Computed values

## monoclinic ordered Hf₀.₅Zr₀.₅Cl₄ (P2, No. 3)
rev-vdW-DF2 results
remark: doubtful: it includes the strain energy of another functional's geometry
enthalpy of mixing ΔH_mix from the P2/c end members HfCl₄ and ZrCl₄: -0.174 meV per atom